bilayer of WSiGeN4 (N-Si-N-W-N-Ge-N from the bottom) on WSi2N4 in AbBcBbA AbBcBbA stacking, bottom-up stacking notation, uppercase anions, strained into a commensurate 1×1 cell | HSE06-D3(BJ) on r²SCAN+rVV10 geometries (remark: not checked against measurements) | electrostatic potential of the top vacuum region relative to the bottom one -560.1 mV
a parallel bilayer of H-WTe2 on GaS in AbbA BcB stacking, sites lettered from the bottom, anions in capitals, strained to a common lattice | optB86b-vdW (remark: not checked against measurements) | electrostatic potential of the top vacuum region relative to the bottom one -15.6 mV | rigid-layer shear mode frequency 12.9 1/cm | interlayer breathing frequency ωLB in the rigid-layer model 25.8 1/cm
antiparallel bilayer of CdI2-type ZnBr2 on ZrSe2 midway between AbC AcB and AbC BaC stacking, bottom-up stacking notation, uppercase anions, strained into a commensurate 1×1 cell | rev-vdW-DF2 (remark: not checked against measurements) | electrostatic potential of the top vacuum region relative to the bottom one 108.5 mV
SnSSe (S-Sn-Se from the bottom) on SnS2 bilayer midway between AbC AcB and AbC BaC stacking, bottom-up stacking notation, uppercase anions, strained into a commensurate 1×1 cell | optB86b-vdW (remark: not checked against measurements) | electrostatic potential of the top vacuum region relative to the bottom one 328.8 mV
a bilayer of GaSe-type GaInSe2 (Se-In-Ga-Se from the bottom) on ZrSe2 in AbC AccA stacking, sites lettered from the bottom, anions in capitals, strained to a common lattice | rev-vdW-DF2 (remark: not checked against measurements) | electrostatic potential of the top vacuum region relative to the bottom one 296.8 mV | rigid-layer shear mode frequency 14.1 1/cm | interlayer breathing frequency ωLB in the rigid-layer model 28.9 1/cm